Calculated properties

Q: What does r²SCAN+rVV10 give for the (312) surface of MgZn4Te5 (space group I-4)?
A: The surface energy is 0.44 J/m².

Task: estimate the r²SCAN+U result for Cu6Ge5O14(CO4) (space group P-1, #2).
Answer: largest atomic moment 0.70 μB, magnetisation 0.00 T and lead of parallel spins over the best other order -27 meV per magnetic atom

Q: What does band alignment in G0W0 (on r²SCAN's bands) give for the (210) surface of Li3SbTe3 (space group Pna21) (remark: a learned potential puts a cut that couldn't be used 0.07 J/m² lower)?
A: The ionisation energy by G0W0 is 6.03 eV and the electron affinity by G0W0 at the most stable face is 3.47 eV.

Q: What does a fit to the RPA's screening (on r²SCAN's bands) give for CdIn2SnP4 (space group I-4)?
A: The inverse range of the screening is 1.19 Å⁻¹.

Task: estimate the r2SCAN result for N(i) in Th3Co (space group Pnma, #62).
Answer: change of the cell's net moment with one N atom added 0.00 μB

Task: estimate the HSE06 result for Ba8La6H32Se (space group R-3, #148).
Answer: theoretical band gap 3.40 eV

Q: What does HSE06 give for Cd2PCl (space group Pna21, #33)?
A: The theoretical least direct gap is 2.09 eV and the theoretical band gap with spin-orbit coupling is 2.06 eV.

Q: What does r²SCAN+rVV10 give for the (0001) face of ZnSbSe2S (space group P-3m1, #164)?
A: The work function is 5.45 eV.

Q: What does r²SCAN+rVV10 give for β-lead monoxide?
A: The formation energy is -1.27 eV per atom.
When it is measured, the formation enthalpy is -217 kJ/mol (β, orthorhombic).

Q: What does r²SCAN+rVV10 give for V2P4S13 (space group P-1)?
A: The net magnetic moment is 0.00 μB per atom.

Q: What does HSE06 give for ringwoodite (dimagnesium silicate)?
A: The theoretical band gap is 7.05 eV.
In the lab, Mg2SiO4 (forsterite, Pnma) shows a band gap of 7.8 eV.

Q: What does r2SCAN give for InGaTa4Te4 (space group C2/m)?
A: The bulk modulus is 30 GPa.